[r2SCAN] CsAuCdSe2 (space group Cmme), -1.5% biaxial strain in the (001) plane: average volume per atom = 31.0 Å³/atom
[LDA] CaGa2Se4 (space group I422): frequency of the lowest Γ-point optical mode (negative values denote imaginary frequencies) = 65.22 1/cm